DFT results

| compound | symmetry | theory | mean electron mass [m_e] |
|---|---|---|---|
| ordered Ba0.75Sr0.25SiN2 | Cm | PBEsol | 1.00 |